When a Cl atom (in Cl3H2HfO2Y; bonded to Hf; accepting an H bond from O; one of 3 alike) of the adsorbed product of the step Y-O-H* + HfCl4 → Y-O-HfCl3* + HCl (earlier: YCp3 binds at O-H and loses Cp as CpH, then H2O replaces the grafted group's Cp with OH, releasing CpH (twice)) on (101)-oriented α-cristobalite SiO2 with a single-silanol surface concentration of 4.9 × 10¹⁴ cm⁻² (at a coverage of 0.61/nm²) is calculated with PBEsol ΔSCF on r²SCAN+rVV10 geometries (remark: its lab check passed, but had no case like this; one OH had gained or lost an atom beforehand, which the equation doesn't show; the product may have lower forms), the core-level Cl 2p3/2 binding energy (from the vacuum level of the adsorbate-free surface, calibrated to one measured line) is 205.37 eV.